Computed values

tetragonal Ga3Ag4Ba2Ge (P-4m2) by r2SCAN -> mean Ba Bader volume 26.6 Å3, mean Ag Bader volume 23.9 Å3, mean Ga Bader volume 20.8 Å3, mean Ge Bader volume 23.4 Å3
orthorhombic IrNiW2 (Pmmm) by r2SCAN -> mean W Bader volume 13.8 Å3, mean Ni Bader volume 11.6 Å3, mean Ir Bader volume 17.0 Å3
orthorhombic In3LaBa2 (Cmmm) by r2SCAN -> mean Ba Bader volume 31.0 Å3, mean La Bader volume 27.5 Å3, mean In Bader volume 42.2 Å3
Sc3HfIr2 (Pmc21) by r2SCAN -> mean Sc Bader volume 11.6 Å3, mean Hf Bader volume 16.3 Å3, mean Ir Bader volume 33.9 Å3
tetragonal Ni3Sc2P4 (P-4m2) by r2SCAN -> mean Sc Bader volume 10.6 Å3, mean Ni Bader volume 11.5 Å3, mean P Bader volume 17.3 Å3
orthorhombic Zr2Mg (Cmcm) by r2SCAN -> mean Mg Bader volume 9.4 Å3, mean Zr Bader volume 29.9 Å3
monoclinic Ga3Nb4Ta2C3 (C2/c) by r2SCAN -> mean Ta Bader volume 13.9 Å3, mean Nb Bader volume 13.6 Å3, mean Ga Bader volume 19.0 Å3, mean C Bader volume 11.1 Å3
triclinic C30H30N2O16Tm2 (P-1) by r2SCAN+rVV10 -> mean N Bader volume 11.4 Å3, mean H Bader volume 5.5 Å3, mean Tm Bader volume 11.7 Å3, mean C Bader volume 9.1 Å3, mean O Bader volume 15.7 Å3
orthorhombic Al2CuHf (Cmcm) by r2SCAN -> mean Hf Bader volume 15.9 Å3, mean Cu Bader volume 22.2 Å3, mean Al Bader volume 12.7 Å3
trigonal CrNiAgF6 (P-31c) by r2SCAN+U -> mean Ag Bader volume 20.2 Å3, mean Ni Bader volume 9.0 Å3, mean Cr Bader volume 7.6 Å3, mean F Bader volume 14.1 Å3
monoclinic Sr2I3Br (C2/m) by r2SCAN+rVV10 -> mean Sr Bader volume 20.3 Å3, mean I Bader volume 54.5 Å3, mean Br Bader volume 38.9 Å3
monoclinic Au2Ba3As4 (C2/m) by r2SCAN+rVV10 -> mean Ba Bader volume 26.9 Å3, mean Au Bader volume 27.4 Å3, mean As Bader volume 28.6 Å3
trigonal Cu2CaSrSi2 (P-3m1) by r2SCAN -> mean Sr Bader volume 19.6 Å3, mean Ca Bader volume 14.2 Å3, mean Cu Bader volume 20.4 Å3, mean Si Bader volume 26.7 Å3
trigonal RhPtCaO6 (P-31c) by r2SCAN -> mean Ca Bader volume 12.2 Å3, mean Pt Bader volume 12.0 Å3, mean Rh Bader volume 10.2 Å3, mean O Bader volume 13.4 Å3
orthorhombic Pt3La2 (Immm) by r2SCAN -> mean La Bader volume 20.4 Å3, mean Pt Bader volume 24.8 Å3
hexagonal Cu2Th (P6/mmm) by r2SCAN -> mean Th Bader volume 22.8 Å3, mean Cu Bader volume 17.4 Å3
1T-HfS2 by r2SCAN+rVV10 -> mean Hf Bader volume 12.0 Å3, mean S Bader volume 27.5 Å3
Y4Ta2Sn3C3 (C2/c) by r2SCAN -> mean Y Bader volume 15.1 Å3, mean Ta Bader volume 15.9 Å3, mean Sn Bader volume 30.9 Å3, mean C Bader volume 16.2 Å3
monoclinic Cu2Pd8Zr (C2/m) by r2SCAN -> mean Zr Bader volume 12.0 Å3, mean Pd Bader volume 16.0 Å3, mean Cu Bader volume 11.6 Å3
rhombohedral V2LiO4 (R-3m) by r2SCAN+U -> mean Li Bader volume 3.0 Å3, mean V Bader volume 7.2 Å3, mean O Bader volume 13.1 Å3
TcICl3 (Cc) by r2SCAN+rVV10 -> mean Tc Bader volume 13.4 Å3, mean I Bader volume 42.3 Å3, mean Cl Bader volume 28.3 Å3
orthorhombic Rh4Sr2Sb3 (Cmce) by r2SCAN -> mean Sr Bader volume 17.5 Å3, mean Rh Bader volume 20.9 Å3, mean Sb Bader volume 22.5 Å3
orthorhombic Al3In2Au8 (Cmmm) by r2SCAN -> mean Au Bader volume 24.7 Å3, mean In Bader volume 18.4 Å3, mean Al Bader volume 5.8 Å3
tetragonal AlNiNaF6 (P42nm) by r2SCAN+U -> mean Na Bader volume 7.2 Å3, mean Ni Bader volume 9.1 Å3, mean Al Bader volume 3.1 Å3, mean F Bader volume 13.5 Å3
CaLa4Y2 (R-3m) by r2SCAN -> mean Ca Bader volume 27.4 Å3, mean La Bader volume 41.6 Å3, mean Y Bader volume 33.3 Å3
orthorhombic Cd2CuNaF8 (Cmmm) by r2SCAN -> mean Na Bader volume 8.4 Å3, mean Cu Bader volume 7.1 Å3, mean Cd Bader volume 14.5 Å3, mean F Bader volume 15.0 Å3
monoclinic Ga2CuCaBa2F14 (C2/c) by r2SCAN+U -> mean Ba Bader volume 23.4 Å3, mean Ca Bader volume 11.3 Å3, mean Cu Bader volume 9.1 Å3, mean Ga Bader volume 6.4 Å3, mean F Bader volume 13.5 Å3
Co4Ga (P-1) by r2SCAN -> mean Co Bader volume 11.3 Å3, mean Ga Bader volume 11.8 Å3
cubic BiFe4Sb12 (Im-3) by r2SCAN -> mean Fe Bader volume 13.6 Å3, mean Bi Bader volume 27.9 Å3, mean Sb Bader volume 26.5 Å3
Tl2CdSiTe4 (I-42m) by r2SCAN+rVV10 -> mean Tl Bader volume 29.3 Å3, mean Cd Bader volume 22.1 Å3, mean Si Bader volume 16.0 Å3, mean Te Bader volume 38.8 Å3
orthorhombic CrMnCuSe4 (Imma) by r2SCAN -> mean Cu Bader volume 15.0 Å3, mean Mn Bader volume 10.7 Å3, mean Cr Bader volume 10.5 Å3, mean Se Bader volume 26.1 Å3
monoclinic Hg2Ge2AsP3 (C2) by r2SCAN -> mean Hg Bader volume 25.7 Å3, mean Ge Bader volume 17.7 Å3, mean As Bader volume 26.3 Å3, mean P Bader volume 24.0 Å3